DFT results

zinc-blende gallium arsenide [F-43m], pair made of a gallium antisite on the arsenic site and a gallium antisite on the arsenic site (GaAs–GaAs), charge -1, spin 1/2, about C1 symmetry, nucleus: As with 4 Ga at 2.44 to 2.47 Å, 3.93 Å from the atom with the most spin / PBEsol on HSE06 geometries (remark: sensitive to the k-mesh) / ⁷⁵As nuclear quadrupole coupling constant: -37.3 MHz / Voronoi spin population of the atom: 0.063 electrons